First-principles data

crystal; system; functional; calculated band gap [eV]
CsNaZnS2; slab model of the (001) surface, around 8 Å in thickness, indices relative to the ordered structure's axes, outermost S exchanged for Te; HSEsol; 2.70